A Ga atom (neighbours O at 1.83, 1.83, 1.86 and 1.89 Å; nearest metal Zn at 2.92 Å; 4.07 Å from the defect) at interstitial H (charge 0; as H on metal; nearest metals Zn at 1.8 Å, Zn at 2.7 Å, Ga at 3.0 Å, Ga at 3.3 Å and Ga at 3.3 Å) in amorphous InGaZnO4 was studied in HSE06 on r2SCAN geometries (remark: a learned potential made the glass; this form is never the stable one in HSE06), where its net s spin on the atom (in its PAW sphere) equals 0.001 electrons, its net p spin on the atom (in its PAW sphere) equals 0.004 electrons and its net d spin on the atom (in its PAW sphere) equals 0.002 electrons.